Computed values

| Crystal | Space group | Case | Functional | Remark | Result | measured |
|---|---|---|---|---|---|---|
| ZnMgO2 | No. 8 | (010) surface plane, 6.6-Å-thick slab | LDA | - | ionisation energy 6.07 eV | - |
| SnGeS4 | No. 82 | Bi_Ge, sublattice concentration 1/5 | RPBE | - | net spin magnetization integrated over the cell 1 μB; largest local magnetic moment (spin contribution) 0.199 μB | - |
| Bi3SbTe6 | - | V_Bi[0] (site 1 of 3) in a sheet, relative to the pure elements, supercell of 20 atoms | PBEsol+D3 | doubtful: it includes the strain energy of another functional's geometry | defect formation enthalpy ΔHf 2.26 eV | - |
| NiPt2CoSi2 | No. 160 | (11-20) surface plane, 5.7-Å-thick slab | PBEsol | - | mean nearest-neighbour distance 2.286 Å; slab thickness d between the centres of the outermost atoms 3.845 Å; minimum interatomic distance 2.226 Å | - |
| Mn2Rb3Cl7 | No. 139 | Mn_i[0], calculated in a cell of 24 atoms | PBE | - | net spin magnetization integrated over the cell 23 μB; largest local magnetic moment (spin contribution) 4.264 μB | - |
| 6H-ZnS | - | Ga_Zn (site 1 of 3), 16.7% Ga-doped | SCAN | - | calculated maximum gap around the Fermi energy 1.434 eV; calculated electronic gap between occupied and empty levels 0.000 eV | undoped ZnS (6H, P63mc): band gap 3.84 eV |
| TaP | No. 109 | Nb_Ta, sublattice concentration 1/18 | LDA | doubtful: it includes the strain energy of another functional's geometry | energy of substitution -0.16 eV | - |
| In2GaScO6 | No. 146 | - | PBE | doubtful: it includes the strain energy of another functional's geometry | formation energy per atom -2.02 eV/atom | - |
| InRh4Hf2Li | No. 166 | - | PBEsol | - | a 4.438 Å; cell length c 21.80 Å | - |
| TiZr2HfO8 | No. 82 | - | LDA | - | theoretical density 7.025 g/cm3; mean nearest-neighbour distance 1.963 Å; a 4.976 Å; cell length c 10.25 Å; average distance from Hf to its 4 nearest neighbors 2.022 Å; average distance from Zr to its 4 nearest neighbors 2.107 Å | - |
| ZrHf3Se8 | No. 10 | Sb_Se (site 3 of 4), sublattice concentration 1/16 | SCAN | doubtful | net spin magnetization integrated over the cell 0.481 μB; largest local magnetic moment (spin contribution) 0.102 μB | - |
| HfB2 | - | (11-20)-oriented film, ~8 Å thick, outermost Hf replaced by Sc | PBEsol | - | electron work function 3.73 eV | - |
| GeSiO4 | Cmmm | Ga substituting for Si, 1 in 4 | LDA | - | energy of substitution 4.54 eV | - |
| Ta3Ti2C5 | C2/m | Nb substituting for Ta (site 1 of 2), 16.7% Nb | PBEsol | - | a 10.29 Å; unit cell dimension b 3.106 Å; cell length c 7.609 Å; ⟨dNN⟩ (dopant site, 6-fold coordination) 2.211 Å; relative change in mean atomic volume -0.012 % | - |
| CdCl2 | No. 166 | V_Cd[0], supercell of 48 atoms, under cadmium-rich conditions | r2SCAN+D3(BJ) | - | defect formation enthalpy ΔHf 6.46 eV | - |
| Zn5MgO6 | No. 157 | - | rigid-ion Morse (force field) | - | volume 11.7 Å³ per atom | - |